{"compound": "platinous iodide", "space_group": "R-3", "method": "strained cells' stresses (r²SCAN)", "longitudinal modulus CL as entered in AMSET [GPa]": 15}
{"compound": "BaCuScTe3", "space_group": "Cmcm", "system": "temperature: 600, bands: hse06, carriers: holes, doping: 19", "method": "strained cells' stresses (r²SCAN)", "longitudinal modulus CL as entered in AMSET [GPa]": 79}
{"compound": "ordered Sn3As3.5P0.5", "space_group": "C2", "system": "temperature: 900, bands: hse06, carriers: holes, doping: 19", "method": "strained cells' stresses (r²SCAN+rVV10)", "longitudinal modulus CL as entered in AMSET [GPa]": 81}
{"compound": "ordered Sn0.25Ge0.5Si0.25", "space_group": "I-42d", "method": "strained cells' stresses (r²SCAN)", "longitudinal modulus CL as entered in AMSET [GPa]": 133}
{"compound": "Ag2In2Te3Se", "space_group": "C2", "system": "temperature: 900, bands: hse06, carriers: holes, doping: 19", "method": "strained cells' stresses (r²SCAN)", "longitudinal modulus CL as entered in AMSET [GPa]": 62}
{"compound": "Li3Zr4Ni4In3Pb", "space_group": "R3m", "system": "temperature: 300, bands: hse06, carriers: electrons, doping: 19", "method": "strained cells' stresses (r²SCAN)", "longitudinal modulus CL as entered in AMSET [GPa]": 212}
{"compound": "NaInSb2", "space_group": "P-421m", "system": "temperature: 600, bands: hse06, carriers: electrons, doping: 19", "method": "strained cells' stresses (r²SCAN+rVV10)", "longitudinal modulus CL as entered in AMSET [GPa]": 41}
{"compound": "OsW2Te4", "space_group": "P-1", "system": "temperature: 600, bands: hse06, carriers: electrons, doping: 19", "method": "strained cells' stresses (r²SCAN+rVV10)", "longitudinal modulus CL as entered in AMSET [GPa]": 92}
{"compound": "LiTiPdIn", "space_group": "F-43m", "system": "temperature: 600, bands: hse06, carriers: holes, doping: 19", "method": "strained cells' stresses (r²SCAN)", "longitudinal modulus CL as entered in AMSET [GPa]": 191}
{"compound": "full-Heusler Fe2TaAl", "space_group": "Fm-3m", "system": "temperature: 300, bands: hse06, carriers: electrons, doping: 19", "method": "strained cells' stresses (r²SCAN)", "longitudinal modulus CL as entered in AMSET [GPa]": 455}
{"compound": "rock-salt barium monoselenide", "space_group": "Fm-3m", "system": "temperature: 300, bands: hse06, carriers: holes, doping: 19", "method": "strained cells' stresses (r²SCAN+rVV10)", "longitudinal modulus CL as entered in AMSET [GPa]": 72}
{"compound": "Ba2CeCd2As4", "space_group": "R-3m", "system": "temperature: 600, bands: hse06, carriers: holes, doping: 19", "method": "strained cells' stresses (r²SCAN)", "longitudinal modulus CL as entered in AMSET [GPa]": 93}
{"compound": "Cu2ZnIn2S5", "space_group": "Cm", "method": "strained cells' stresses (r²SCAN)", "longitudinal modulus CL as entered in AMSET [GPa]": 112}
{"compound": "Zn2Mo3O8", "space_group": "P63mc", "system": "temperature: 900, bands: hse06, carriers: electrons, doping: 19", "method": "strained cells' stresses (r²SCAN)", "longitudinal modulus CL as entered in AMSET [GPa]": 291}
{"compound": "KBaYMoO6", "space_group": "F-43m", "system": "temperature: 900, bands: hse06, carriers: electrons, doping: 19", "method": "strained cells' stresses (r²SCAN)", "longitudinal modulus CL as entered in AMSET [GPa]": 250}
{"compound": "chalcopyrite zinc germanium dinitride", "system": "temperature: 300, carriers: electrons, doping: 19", "method": "r2SCAN meta-GGA", "longitudinal modulus CL as entered in AMSET [GPa]": 305}
{"compound": "Sn3Te2Se", "space_group": "Pnma", "system": "temperature: 900, bands: hse06, carriers: electrons, doping: 19", "method": "strained cells' stresses (r²SCAN)", "longitudinal modulus CL as entered in AMSET [GPa]": 37}
{"compound": "ZnTe2", "space_group": "Pa-3", "system": "temperature: 600, bands: hse06, carriers: electrons, doping: 19", "method": "strained cells' stresses (r²SCAN+rVV10)", "longitudinal modulus CL as entered in AMSET [GPa]": 81}
{"compound": "Al2Te5", "space_group": "I4/m", "system": "temperature: 300, bands: hse06, carriers: electrons, doping: 19", "method": "strained cells' stresses (r²SCAN+rVV10)", "longitudinal modulus CL as entered in AMSET [GPa]": 51}
{"compound": "ordered Cd0.8Zn0.2Te", "space_group": "R3m", "method": "strained cells' stresses (r²SCAN+rVV10)", "longitudinal modulus CL as entered in AMSET [GPa]": 63}
{"compound": "YCuZnAsP", "space_group": "P3m1", "system": "temperature: 900, bands: hse06, carriers: electrons, doping: 19", "method": "strained cells' stresses (r²SCAN)", "longitudinal modulus CL as entered in AMSET [GPa]": 151}
{"compound": "KGaSb4", "space_group": "Pnma", "system": "temperature: 600, bands: hse06, carriers: holes, doping: 19", "method": "strained cells' stresses (r²SCAN)", "longitudinal modulus CL as entered in AMSET [GPa]": 46}
{"compound": "PbSnGeTe3", "space_group": "Cm", "system": "temperature: 600, bands: hse06, carriers: holes, doping: 19", "method": "strained cells' stresses (r²SCAN)", "longitudinal modulus CL as entered in AMSET [GPa]": 50}
{"compound": "ordered Sn0.5Ge0.5S", "space_group": "P2_1/c", "system": "temperature: 600, carriers: electrons, doping: 19", "method": "strained cells' stresses (r²SCAN+rVV10)", "longitudinal modulus CL as entered in AMSET [GPa]": 62}